Relaxed structures from a DFT study of an Al vacancy near the interface of pseudomorphic Al0.25Ga0.75N on GaN(0001)

They can include metastable forms and reference structures, such as a clean host or a free molecule. Learned potentials proposed many of the starting structures, and made any amorphous part.

A periodic cell (Al39Ga280N320, charge -1, net moment 2 μB), relaxed in HSE06:
639
Lattice="12.7344 11.0283 0 -12.7344 11.0283 0 0 0 25.7721" pbc="T T T"
N -0.001 1.841 0.713
N -4.778 4.594 0.713
N -1.591 4.594 0.713
N 1.589 4.595 0.713
N 4.777 4.594 0.708
N -6.368 7.352 0.667
N -3.184 7.354 0.712
N -0.001 7.352 0.668
N 3.182 7.355 0.713
N 6.366 7.353 0.667
N -11.142 10.108 0.712
N -7.962 10.108 0.711
N -4.774 10.108 0.71
N -1.595 10.108 0.711
N 1.593 10.108 0.712
N 4.772 10.109 0.713
N 7.96 10.109 0.713
N 11.14 10.109 0.713
N -9.552 12.866 0.667
N -6.368 12.869 0.706
N -3.184 12.866 0.665
N -0.001 12.868 0.712
N 3.183 12.866 0.669
N 6.366 12.869 0.713
N 9.55 12.867 0.669
N -4.779 15.622 0.706
N -1.591 15.622 0.71
N 1.589 15.622 0.712
N 4.776 15.622 0.713
N -3.184 18.383 0.711
N -0.001 18.381 0.668
N 3.183 18.382 0.712
Ga -3.185 3.671 1.336
Ga -0.001 3.676 1.349
Ga 3.184 3.671 1.333
Ga -4.781 6.436 1.335
Ga -1.588 6.436 1.336
Ga 1.586 6.436 1.336
Ga 4.78 6.435 1.333
Ga -9.551 9.19 1.347
Ga -6.368 9.185 1.333
Ga -3.185 9.191 1.347
Ga -0.001 9.185 1.335
Ga 3.183 9.191 1.349
Ga 6.366 9.185 1.335
Ga 9.55 9.19 1.348
Ga -11.138 11.95 1.335
Ga -7.964 11.95 1.331
Ga -4.772 11.95 1.331
Ga -1.598 11.95 1.333
Ga 1.595 11.95 1.335
Ga 4.77 11.951 1.336
Ga 7.963 11.95 1.336
Ga 11.137 11.95 1.336
Ga -6.368 14.704 1.343
Ga -3.185 14.699 1.331
Ga -0.001 14.704 1.347
Ga 3.182 14.699 1.336
Ga 6.366 14.705 1.349
Ga -4.781 17.463 1.332
Ga -1.588 17.464 1.333
Ga 1.586 17.464 1.335
Ga 4.779 17.464 1.335
Ga -0.001 20.213 1.335
N -3.185 3.675 3.293
N -0.001 3.677 3.301
N 3.183 3.674 3.29
N -4.778 6.435 3.293
N -1.591 6.435 3.293
N 1.589 6.435 3.293
N 4.776 6.434 3.29
N -9.552 9.19 3.3
N -6.368 9.188 3.291
N -3.185 9.19 3.299
N -0.001 9.188 3.292
N 3.182 9.191 3.301
N 6.366 9.189 3.292
N 9.55 9.191 3.3
N -11.142 11.948 3.292
N -7.962 11.948 3.289
N -4.775 11.948 3.288
N -1.595 11.948 3.291
N 1.593 11.949 3.292
N 4.772 11.949 3.293
N 7.96 11.949 3.293
N 11.139 11.949 3.293
N -6.368 14.704 3.296
N -3.185 14.702 3.288
N -0.001 14.705 3.299
N 3.182 14.703 3.293
N 6.366 14.705 3.302
N -4.778 17.463 3.289
N -1.591 17.463 3.291
N 1.589 17.463 3.292
N 4.776 17.463 3.292
N -0.001 20.216 3.292
Ga -0.001 1.837 3.93
Ga -4.776 4.596 3.931
Ga -1.594 4.596 3.931
Ga 1.592 4.596 3.93
Ga 4.774 4.595 3.928
Ga -6.368 7.353 3.933
Ga -3.185 7.352 3.93
Ga -0.001 7.353 3.934
Ga 3.183 7.351 3.93
Ga 6.366 7.352 3.932
Ga -11.145 10.11 3.93
Ga -7.959 10.11 3.928
Ga -4.778 10.111 3.928
Ga -1.592 10.11 3.929
Ga 1.59 10.11 3.93
Ga 4.775 10.11 3.93
Ga 7.957 10.11 3.93
Ga 11.142 10.11 3.93
Ga -9.551 12.866 3.932
Ga -6.368 12.866 3.927
Ga -3.185 12.867 3.93
Ga -0.002 12.866 3.929
Ga 3.182 12.867 3.934
Ga 6.366 12.866 3.931
Ga 9.55 12.867 3.934
Ga -4.776 15.624 3.927
Ga -1.594 15.624 3.928
Ga 1.591 15.624 3.93
Ga 4.773 15.624 3.931
Ga -3.185 18.379 3.928
Ga -0.001 18.38 3.933
Ga 3.182 18.38 3.93
N -0.002 1.838 5.885
N -4.776 4.596 5.887
N -1.593 4.596 5.886
N 1.591 4.596 5.885
N 4.774 4.596 5.883
N -6.369 7.352 5.887
N -3.185 7.352 5.886
N -0.002 7.353 5.888
N 3.182 7.352 5.885
N 6.366 7.353 5.885
N -11.144 10.109 5.885
N -7.96 10.109 5.883
N -4.777 10.11 5.883
N -1.593 10.11 5.885
N 1.59 10.11 5.886
N 4.774 10.11 5.886
N 7.958 10.11 5.885
N 11.142 10.11 5.886
N -9.552 12.866 5.885
N -6.368 12.866 5.881
N -3.185 12.866 5.884
N -0.001 12.866 5.885
N 3.182 12.867 5.888
N 6.366 12.867 5.887
N 9.55 12.867 5.888
N -4.776 15.624 5.881
N -1.594 15.624 5.883
N 1.591 15.624 5.886
N 4.774 15.624 5.887
N -3.185 18.38 5.883
N -0.001 18.381 5.887
N 3.182 18.38 5.886
Ga -3.185 3.677 6.525
Ga -0.001 3.676 6.523
Ga 3.184 3.677 6.523
Ga -4.777 6.434 6.525
Ga -1.594 6.434 6.525
Ga 1.591 6.433 6.523
Ga 4.774 6.432 6.523
Ga -9.552 9.191 6.524
Ga -6.368 9.192 6.523
Ga -3.185 9.191 6.524
Ga -0.002 9.192 6.524
Ga 3.182 9.191 6.523
Ga 6.366 9.191 6.523
Ga 9.55 9.19 6.523
Ga -11.144 11.947 6.523
Ga -7.959 11.947 6.522
Ga -4.777 11.948 6.522
Ga -1.594 11.948 6.523
Ga 1.589 11.948 6.524
Ga 4.774 11.948 6.524
Ga 7.957 11.947 6.524
Ga 11.142 11.947 6.524
Ga -6.368 14.704 6.522
Ga -3.185 14.705 6.522
Ga -0.002 14.705 6.524
Ga 3.182 14.706 6.525
Ga 6.366 14.705 6.525
Ga -4.776 17.46 6.522
Ga -1.594 17.461 6.523
Ga 1.59 17.462 6.525
Ga 4.774 17.462 6.525
Ga -0.001 20.219 6.524
N -3.185 3.677 8.479
N -0.002 3.676 8.48
N 3.183 3.677 8.476
N -4.777 6.434 8.479
N -1.593 6.434 8.479
N 1.59 6.434 8.477
N 4.774 6.433 8.476
N -9.552 9.19 8.479
N -6.368 9.191 8.476
N -3.185 9.191 8.479
N -0.002 9.191 8.478
N 3.182 9.191 8.48
N 6.366 9.192 8.476
N 9.549 9.191 8.479
N -11.145 11.946 8.475
N -7.96 11.947 8.474
N -4.777 11.947 8.473
N -1.593 11.947 8.475
N 1.59 11.948 8.478
N 4.774 11.948 8.479
N 7.957 11.948 8.478
N 11.141 11.947 8.478
N -6.368 14.704 8.475
N -3.185 14.705 8.473
N -0.002 14.705 8.479
N 3.182 14.706 8.479
N 6.366 14.705 8.481
N -4.776 17.461 8.474
N -1.594 17.461 8.475
N 1.59 17.462 8.478
N 4.774 17.462 8.479
N -0.002 20.218 8.478
Ga -0.001 1.836 9.117
Ga -4.776 4.598 9.118
Ga -1.594 4.597 9.118
Ga 1.592 4.596 9.116
Ga 4.776 4.594 9.119
Ga -6.369 7.355 9.117
Ga -3.185 7.353 9.119
Ga -0.001 7.353 9.116
Ga 3.183 7.351 9.116
Ga 6.367 7.352 9.112
Ga -11.145 10.11 9.118
Ga -7.959 10.111 9.118
Ga -4.779 10.112 9.119
Ga -1.593 10.112 9.119
Ga 1.589 10.111 9.118
Ga 4.776 10.11 9.117
Ga 7.957 10.11 9.117
Ga 11.142 10.109 9.118
Ga -9.551 12.865 9.112
Ga -6.368 12.866 9.119
Ga -3.186 12.867 9.115
Ga -0.003 12.866 9.118
Ga 3.181 12.867 9.116
Ga 6.366 12.866 9.118
Ga 9.55 12.867 9.115
Ga -4.776 15.623 9.119
Ga -1.597 15.624 9.119
Ga 1.59 15.624 9.119
Ga 4.772 15.626 9.118
Ga -3.185 18.378 9.118
Ga -0.003 18.379 9.117
Ga 3.181 18.38 9.119
N -0.002 1.835 11.072
N -4.775 4.598 11.073
N -1.596 4.598 11.073
N 1.591 4.598 11.069
N 4.774 4.596 11.072
N -6.369 7.354 11.069
N -3.185 7.351 11.073
N 0 7.353 11.068
N 3.181 7.352 11.07
N 6.367 7.356 11.059
N -11.148 10.109 11.072
N -7.958 10.11 11.069
N -4.78 10.111 11.07
N -1.591 10.111 11.072
N 1.588 10.112 11.073
N 4.777 10.112 11.072
N 7.956 10.112 11.072
N 11.143 10.111 11.072
N -9.554 12.864 11.059
N -6.369 12.864 11.067
N -3.185 12.866 11.06
N -0.002 12.864 11.072
N 3.182 12.867 11.068
N 6.366 12.865 11.073
N 9.549 12.868 11.067
N -4.775 15.625 11.067
N -1.597 15.625 11.069
N 1.591 15.624 11.073
N 4.771 15.626 11.073
N -3.185 18.378 11.069
N -0.004 18.379 11.068
N 3.181 18.377 11.073
Ga -3.185 3.675 11.713
Ga -0.001 3.676 11.701
Ga 3.182 3.669 11.705
Ga -4.779 6.438 11.714
Ga -1.591 6.436 11.713
Ga 1.59 6.434 11.713
Ga 4.78 6.437 11.705
Ga -9.551 9.192 11.704
Ga -6.369 9.193 11.719
Ga -3.188 9.194 11.705
Ga -0.003 9.19 11.714
Ga 3.183 9.192 11.701
Ga 6.367 9.187 11.712
Ga 9.549 9.187 11.703
Ga -11.14 11.947 11.713
Ga 4.771 11.95 11.713
Ga 7.96 11.949 11.713
Ga 11.139 11.948 11.713
Ga -7.96 11.95 11.719
Ga -4.776 11.951 11.722
Ga -1.6 11.951 11.716
Ga 1.59 11.951 11.714
Ga -6.361 14.7 11.716
Ga -3.189 14.701 11.721
Ga -0.006 14.706 11.705
Ga 3.18 14.704 11.714
Ga 6.365 14.706 11.701
Ga -4.779 17.459 11.719
Ga -1.596 17.46 11.719
Ga 1.586 17.463 11.714
Ga 4.775 17.465 11.714
Ga -0.002 20.215 11.714
N -0.002 3.676 13.647
N -9.555 9.187 13.647
N -3.184 9.19 13.648
N 3.183 9.194 13.648
N 9.55 9.194 13.647
N -0.002 14.704 13.648
N 6.366 14.707 13.648
N -3.185 3.644 13.672
N 3.176 3.634 13.659
N 1.564 6.45 13.674
N -4.806 6.452 13.673
N -1.561 6.451 13.673
N 4.807 6.46 13.659
N -6.369 9.158 13.674
N 0.001 9.155 13.673
N 6.366 9.163 13.671
N -11.12 11.961 13.671
N -8.002 11.962 13.66
N -4.74 11.965 13.662
N -1.62 11.962 13.672
N 1.622 11.966 13.672
N 4.744 11.968 13.672
N 7.988 11.969 13.672
N 11.11 11.967 13.672
N -6.364 14.701 13.655
N -3.183 14.663 13.662
N 3.183 14.671 13.672
N -4.811 17.489 13.66
N -1.567 17.477 13.674
N 1.558 17.477 13.672
N 4.804 17.48 13.673
N -0.005 20.182 13.672
Ga 4.793 4.585 14.245
Ga -0.001 1.839 14.289
Ga -4.779 4.598 14.29
Ga -1.591 4.595 14.288
Ga 1.593 4.59 14.287
Al -6.369 7.358 14.278
Ga -3.184 7.358 14.291
Al 0.002 7.352 14.276
Ga 3.189 7.355 14.287
Al 6.373 7.354 14.273
Ga -11.143 10.104 14.29
Ga -7.963 10.117 14.301
Ga -4.776 10.122 14.303
Ga -1.597 10.11 14.292
Ga 1.592 10.111 14.289
Ga 4.774 10.111 14.29
Ga 7.962 10.11 14.289
Ga 11.138 10.108 14.29
Al -9.549 12.859 14.273
Al -3.191 12.869 14.281
Ga -0.005 12.87 14.291
Al 3.182 12.868 14.276
Ga 6.366 12.871 14.289
Al 9.55 12.869 14.275
Ga -1.605 15.616 14.303
Ga 1.584 15.621 14.291
Ga 4.775 15.625 14.29
Ga -3.194 18.378 14.301
Al -0.008 18.376 14.278
Ga 3.179 18.382 14.291
Ga -6.37 12.871 14.359
Ga -4.782 15.621 14.359
N -0.003 1.873 16.247
N -4.807 4.578 16.246
N -1.567 4.576 16.246
N 1.539 4.577 16.246
N 4.532 4.736 16.153
N -6.368 7.345 16.172
N -3.176 7.376 16.247
N 0.002 7.351 16.172
N 3.174 7.41 16.246
N 6.374 7.375 16.171
N -8.019 10.045 16.249
N -11.121 10.082 16.247
N -1.616 10.087 16.248
N 1.621 10.098 16.246
N 4.746 10.1 16.248
N 7.992 10.107 16.247
N 11.117 10.108 16.247
N -6.387 12.716 16.221
N -9.566 12.849 16.171
N -3.179 12.862 16.173
N 0.003 12.897 16.248
N 3.185 12.867 16.172
N 6.366 12.906 16.246
N 9.55 12.872 16.171
N 1.57 15.599 16.247
N 4.808 15.605 16.247
N -4.658 15.714 16.221
N 0 18.379 16.172
N 3.174 18.398 16.247
N -3.161 18.463 16.249
N -4.725 10.058 16.251
N -1.527 15.603 16.251
Ga -3.188 3.671 16.849
Al -0.013 3.673 16.845
Ga -4.783 6.44 16.847
Ga -1.581 6.434 16.849
Ga 1.588 6.437 16.846
Al -9.563 9.171 16.846
Ga -6.368 9.19 16.838
Al -3.178 9.182 16.845
Ga 0.001 9.184 16.848
Al 3.181 9.207 16.845
Ga 6.375 9.194 16.848
Al 9.558 9.208 16.846
Ga -11.141 11.937 16.848
Ga -7.95 11.935 16.839
Ga -4.796 11.965 16.834
Ga -1.61 11.955 16.846
Ga 1.596 11.955 16.849
Ga 4.768 11.957 16.849
Ga 7.966 11.959 16.849
Ga 11.135 11.958 16.849
Ga -3.213 14.71 16.834
Al 0.006 14.701 16.845
Ga 3.187 14.697 16.849
Al 6.367 14.708 16.845
Ga -4.763 17.458 16.839
Ga -1.596 17.459 16.838
Ga 1.576 17.456 16.848
Ga 4.781 17.466 16.847
Ga -0.008 20.205 16.848
Ga 3.137 3.62 16.864
Ga 4.8 6.502 16.864
N -0.006 3.675 18.739
N -9.562 9.178 18.742
N -3.176 9.181 18.742
N 3.184 9.198 18.739
N 9.552 9.205 18.743
N 0.009 14.7 18.742
N 6.367 14.706 18.739
N -3.186 3.64 18.808
N 3.17 3.631 18.812
N -1.556 6.449 18.809
N -4.807 6.45 18.808
N 1.561 6.452 18.808
N 4.807 6.467 18.812
N -6.368 9.148 18.806
N 0.004 9.151 18.808
N 6.367 9.16 18.81
N -8.008 11.946 18.814
N -11.116 11.962 18.81
N -4.733 11.952 18.811
N -1.621 11.962 18.81
N 1.626 11.967 18.809
N 4.744 11.969 18.809
N 7.99 11.972 18.809
N 11.109 11.971 18.81
N -3.168 14.663 18.811
N 3.187 14.666 18.809
N -4.801 17.503 18.814
N -1.56 17.481 18.806
N 1.556 17.475 18.809
N 4.806 17.478 18.808
N -0.005 20.18 18.809
N -6.371 14.706 19.022
Ga -0.001 1.844 19.411
Ga -4.783 4.593 19.41
Ga -1.588 4.591 19.412
Ga 1.574 4.592 19.412
Ga 4.734 4.619 19.411
Al -6.368 7.353 19.406
Ga -3.182 7.357 19.41
Al 0 7.353 19.408
Ga 3.178 7.371 19.412
Al 6.377 7.359 19.414
Ga -11.14 10.1 19.41
Ga -7.972 10.092 19.404
Ga -4.765 10.098 19.401
Ga -1.598 10.105 19.408
Ga 1.597 10.109 19.411
Ga 4.77 10.11 19.411
Ga 7.967 10.111 19.411
Ga 11.137 10.11 19.412
Ga -6.369 12.815 19.384
Al -9.551 12.854 19.413
Al -3.185 12.866 19.403
Ga -0.002 12.872 19.409
Al 3.183 12.867 19.41
Ga 6.367 12.877 19.411
Al 9.55 12.869 19.411
Ga -4.733 15.649 19.384
Ga -1.58 15.618 19.401
Ga 1.586 15.617 19.411
Ga 4.782 15.62 19.41
Ga -3.178 18.399 19.405
Al -0.003 18.378 19.406
Ga 3.179 18.381 19.41
N -6.368 7.349 21.299
N 0 7.352 21.3
N 6.366 7.356 21.305
N -9.555 12.865 21.305
N -3.182 12.864 21.301
N 3.184 12.866 21.302
N 9.55 12.868 21.302
N 0 18.381 21.3
N -0.001 1.876 21.372
N -4.808 4.576 21.371
N -1.561 4.576 21.371
N 1.555 4.577 21.371
N 4.793 4.585 21.377
N -3.183 7.386 21.371
N 3.181 7.394 21.371
N -11.112 10.089 21.372
N -7.994 10.083 21.37
N -4.742 10.084 21.368
N -1.623 10.088 21.37
N 1.623 10.092 21.371
N 4.742 10.093 21.371
N 7.991 10.094 21.372
N 11.111 10.094 21.372
N -6.369 12.89 21.369
N 0.001 12.903 21.371
N 6.367 12.905 21.371
N -4.798 15.613 21.369
N -1.555 15.606 21.369
N 1.561 15.603 21.372
N 4.808 15.604 21.371
N -3.18 18.424 21.371
N 3.182 18.414 21.372
Al -6.365 14.702 21.948
Ga -3.185 3.668 21.973
Al -0.003 3.676 21.975
Ga 3.177 3.664 21.975
Ga -4.784 6.437 21.971
Ga -1.584 6.437 21.972
Ga 1.583 6.438 21.972
Ga 4.782 6.444 21.975
Al -9.552 9.187 21.972
Ga -6.367 9.18 21.967
Al -3.184 9.188 21.97
Ga -0.001 9.182 21.971
Al 3.183 9.194 21.974
Ga 6.367 9.185 21.973
Al 9.552 9.193 21.973
Ga -11.137 11.949 21.973
Ga -7.968 11.946 21.968
Ga -4.767 11.947 21.964
Ga -1.6 11.951 21.969
Ga 1.598 11.953 21.972
Ga 4.767 11.953 21.972
Ga 7.966 11.953 21.973
Ga 11.134 11.953 21.973
Ga -3.18 14.695 21.965
Al 0 14.704 21.971
Ga 3.184 14.696 21.972
Al 6.367 14.705 21.974
Ga -4.779 17.469 21.968
Ga -1.585 17.465 21.968
Ga 1.583 17.464 21.971
Ga 4.783 17.465 21.971
Ga -0.001 20.209 21.971
N -3.184 3.637 23.931
N 3.181 3.636 23.932
N -0.001 3.676 23.869
N -4.81 6.452 23.93
N -1.558 6.453 23.93
N 1.557 6.453 23.93
N 4.809 6.455 23.932
N -6.368 9.149 23.928
N -9.553 9.189 23.868
N -3.183 9.189 23.866
N 0 9.15 23.93
N 3.183 9.191 23.868
N 6.366 9.153 23.931
N 9.55 9.192 23.868
N -11.111 11.966 23.931
N -7.996 11.965 23.928
N -4.741 11.965 23.927
N -1.626 11.966 23.929
N 1.626 11.967 23.93
N 4.741 11.968 23.931
N 7.992 11.969 23.931
N 11.107 11.968 23.931
N -6.368 14.704 23.853
N -3.183 14.664 23.927
N 0 14.704 23.867
N 3.184 14.665 23.931
N 6.367 14.705 23.868
N -4.81 17.484 23.929
N -1.558 17.481 23.929
N 1.556 17.481 23.93
N 4.809 17.481 23.93
N -0.001 20.179 23.93
Ga -0.001 1.843 24.531
Ga -4.781 4.593 24.531
Ga -1.588 4.593 24.531
Ga 1.586 4.593 24.532
Ga 4.781 4.591 24.524
Al -6.368 7.352 24.539
Ga -3.184 7.357 24.53
Al -0.001 7.352 24.54
Ga 3.183 7.358 24.531
Al 6.368 7.353 24.539
Ga -11.139 10.106 24.53
Ga -7.964 10.106 24.528
Ga -4.772 10.106 24.527
Ga -1.597 10.107 24.529
Ga 1.595 10.107 24.53
Ga 4.77 10.108 24.531
Ga 7.963 10.108 24.531
Ga 11.138 10.107 24.53
Al -9.552 12.865 24.539
Ga -6.368 12.872 24.521
Al -3.184 12.866 24.535
Ga -0.001 12.871 24.529
Al 3.183 12.867 24.54
Ga 6.366 12.872 24.532
Al 9.55 12.867 24.541
Ga -4.781 15.62 24.521
Ga -1.589 15.621 24.527
Ga 1.586 15.62 24.53
Ga 4.779 15.621 24.531
Ga -3.184 18.386 24.528
Al -0.001 18.38 24.539
Ga 3.182 18.384 24.53
